WC predicts that ordered OsSi₀.₅Ge₀.₅ [P2₁] (remark: doubtful: it includes the strain energy of another functional's geometry) has a mixing enthalpy with respect to P213 OsGe and P213 OsSi of 11.74 meV atom⁻¹.